compound, space group, case, theory, result
TlScSe2, P-3m1, -, r2SCAN+rVV10, net magnetic moment μ 0.00 μ_B/atom
Ca2(PO4)I, Pbcm, -, r2SCAN, enthalpy of formation -2.87 eV atom⁻¹
tetragonal KAg2TaS4 (potassium silver tantalum sulfide), "I-42m, no. 121", -, r2SCAN+rVV10, volume per atom 22.0 Å3/atom
rhombohedral Ca3Cu2Si2 (calcium copper silicide), "R-3m, no. 166", (0001)-oriented surface, r2SCAN, workfunction 2.99 eV
"Si: the Si(001) surface with 1 F, 1 Ge and 1 H added, and 1 Si removed, structure 1ad5b3", -, -, r2SCAN, energy change from the start -0.41 eV
cubic Ca6GaAsO2(211), "Fm-3m, no. 225", -, r2SCAN, workfunction 2.53 eV
tetragonal CuP3 (copper phosphide), "I-42d, no. 122", -, HSE06, volume per atom 17.2 Å3/atom
tetragonal Pa2NiIn4Te2 (protactinium nickel indium telluride), "I4/mmm, no. 139", -, r2SCAN, net magnetic moment μ 0.00 μ_B/atom